First-principles data

Pb2AgCu3Te6 [P1] by DFT (PBEsol) -> electronic density of states near the Fermi level (within about 0.4 eV) 0.522 states/eV per atom, energy relative to the composition-weighted average of Cu2PbTe3 and Ag2PbTe3 in their Imm2 forms 0.659 meV atom⁻¹
LaRh6Ge3As [P-6m2], Ga substituting for Ge, 1 in 9 by r2SCAN-L -> electronic density of states near the Fermi level (within about 0.4 eV) 0.408 states/eV per atom
FeScSi [P4/nmm], neutral vacant scandium site, 24-atom cell by hybrid DFT (HSE06) -> electronic density of states near the Fermi level (within about 0.4 eV) 0.399 states/eV per atom
AuScMg [P-62m] by hybrid DFT (HSE06) -> electronic density of states near the Fermi level (within about 0.4 eV) 0.657 states/eV per atom
ordered Hf0.75Ti0.25Se2 [P-3m1], phosphorus atom occupying a selenium lattice site (site 3 of 4), 1 in 24 by rVV10 -> electronic density of states near the Fermi level (within about 0.4 eV) 0.159 states/eV per atom
NiFe2Hf3 [P4/mmm], neutral nickel antisite on the iron site, 24-atom cell by DFT (LDA) -> electronic density of states near the Fermi level (within about 0.4 eV) 0.849 states/eV per atom
Al5CoNb [P4/mmm], iron atom occupying a cobalt lattice site, 1 in 4 by DFT (LDA) -> electronic density of states near the Fermi level (within about 0.4 eV) 0.499 states/eV per atom
Ni9TiSb2 [P4/mmm] by OFR2 -> electronic density of states near the Fermi level (within about 0.4 eV) 0.658 states/eV per atom
CuBaSi [P-6m2], manganese atom occupying a copper lattice site, 1 in 12 by hybrid DFT (HSE06) -> electronic density of states near the Fermi level (within about 0.4 eV) 0.530 states/eV per atom, spin polarization near the Fermi level 5.89 %, total magnetic moment per cell 4.881 μB, highest spin moment of any atom 4.347 μB
ordered ScAs0.25Sb0.75 [Cmmm], tin atom occupying an antimony lattice site (site 2 of 2), 1 in 12 by SG4 -> electronic density of states near the Fermi level (within about 0.4 eV) 0.257 states/eV per atom
Ni2ZrSi2 [I4/mmm], magnesium atom occupying a nickel lattice site, 1 in 10 by DFT (r2SCAN) -> electronic density of states near the Fermi level (within about 0.4 eV) 0.473 states/eV per atom
MoTaSe3Te [Pmm2] by hybrid DFT (HSE06) -> electronic density of states near the Fermi level (within about 0.4 eV) 0.432 states/eV per atom
Tl2PdF5 [P4/mmm] by DFT (PBEsol) (remark: doubtful: the k-mesh, or the interpolation on it, may be too coarse) -> electronic density of states near the Fermi level (within about 0.4 eV) 0.112 states/eV per atom
AlFe7 [I4/mmm] by DFT (PBEsol) -> electronic density of states near the Fermi level (within about 0.4 eV) 1.000 states/eV per atom, spin polarization near the Fermi level 13.33 %, highest spin moment of any atom 2.270 μB
SnRh2RuSc4 [R-3m], neutral tin antisite on the scandium site (14-fold site), 32-atom cell by DFT (PBEsol) -> electronic density of states near the Fermi level (within about 0.4 eV) 0.488 states/eV per atom
Ni4TiP2 [P42/mnm] by DFT (LDA) -> electronic density of states near the Fermi level (within about 0.4 eV) 0.772 states/eV per atom
RhCoNiAl3 [P3m1], In substituting for Al (next to 6 Al, 3 Co, 2 Ni and 3 Rh), 16.7% In by DFT (r2SCAN) -> electronic density of states near the Fermi level (within about 0.4 eV) 0.311 states/eV per atom, spin polarization near the Fermi level 19.55 %, highest spin moment of any atom 1.234 μB
Co2Ta [Fd-3m], molybdenum atom occupying a tantalum lattice site, 1 in 8 by DFT (r2SCAN) -> electronic density of states near the Fermi level (within about 0.4 eV) 0.993 states/eV per atom, spin polarization near the Fermi level -3.36 %, total magnetic moment per cell 25.91 μB, highest spin moment of any atom 1.570 μB
Ni4RhSc [F-43m], neutral vacant scandium site, 24-atom cell by SCAN+rVV10 -> electronic density of states near the Fermi level (within about 0.4 eV) 1.149 states/eV per atom, spin polarization near the Fermi level -59.13 %, total magnetic moment per cell 12.38 μB, highest spin moment of any atom 0.714 μB
Zr3IrGa5 [P31m], neutral Zr vacancy, 27-atom cell by hybrid DFT (HSE06) -> electronic density of states near the Fermi level (within about 0.4 eV) 0.243 states/eV per atom
La6Rh4Pd [I-42m] by r2SCAN-L -> electronic density of states near the Fermi level (within about 0.4 eV) 0.658 states/eV per atom
AlTi2Sr3O9 [P-3m1], tungsten atom occupying a titanium lattice site, 1 in 6 by PBEsol+U -> electronic density of states near the Fermi level (within about 0.4 eV) 0.254 states/eV per atom
AlZnMg6 [P-6m2], germanium atom occupying an aluminum lattice site, 1 in 6 by HSE03 -> electronic density of states near the Fermi level (within about 0.4 eV) 0.335 states/eV per atom
NbHf2Ge [P4/mmm], neutral hafnium antisite on the germanium site, 32-atom cell by AM05 -> electronic density of states near the Fermi level (within about 0.4 eV) 0.798 states/eV per atom
Mo4NbTa2Ti [R-3m], neutral titanium antisite on the tantalum site, 32-atom cell by rev-vdW-DF2 -> electronic density of states near the Fermi level (within about 0.4 eV) 1.057 states/eV per atom
Sc5Sb3S [P63/mcm] by DFT (r2SCAN) -> electronic density of states near the Fermi level (within about 0.4 eV) 0.681 states/eV per atom
B2 RuV [Pm-3m], palladium atom occupying a vanadium lattice site, 12.5% Pd by hybrid DFT (HSE06) -> electronic density of states near the Fermi level (within about 0.4 eV) 0.716 states/eV per atom
AlHgCoRh [F-43m] by SOGGA -> electronic density of states near the Fermi level (within about 0.4 eV) 0.900 states/eV per atom, spin polarization near the Fermi level -19.02 %, highest spin moment of any atom 0.253 μB
Nb2W2Mo3C7 [P3m1] by DFT (r2SCAN) -> electronic density of states near the Fermi level (within about 0.4 eV) 0.349 states/eV per atom
nickel monoselenide (NiSe) [R-3m] by DFT (r2SCAN) -> electronic density of states near the Fermi level (within about 0.4 eV) 0.739 states/eV per atom
β-molybdenum digermanide [I4/mmm] by hybrid DFT (HSE06) -> electronic density of states near the Fermi level (within about 0.4 eV) 0.108 states/eV per atom
AuNi2La2 [Cmmm] by WC -> electronic density of states near the Fermi level (within about 0.4 eV) 0.795 states/eV per atom